Simulation summary

PBE predicts that the europium lead telluride EuPbTe2 (space group R-3m, #166) has a max. atomic spin moment m_s of 6.638 Bohr magnetons.
PBEsol gives the lead cadmium selenide PbCdSe2 (space group R-3m, #166) (P = 1 GPa) an atomic volume of 24.8 Å³/atom.
r2SCAN+D3(BJ) predicts that wurtzite AlP (space group P6_3mc, #186) has an atomic volume of 20.3 Å³/atom.
PBE predicts that Mn2Ti Laves phase ([1-100] axis strained uniaxially by +1.5%) has a density of states within about 0.4 eV of the Fermi energy of 1.275 states/eV per atom.